formula	space group	system	method	result
Mg2Sc2Ag3	R-3m	(0001) surface plane, film 14.2 angstroms in thickness	r2SCAN	theoretical energy band gap 0.00 eV
W2SeTe3	Pm	sheet, 1 monolayer	LDA	density of states N(E) averaged over approximately EF ± 0.2 eV 0.191 states/eV per atom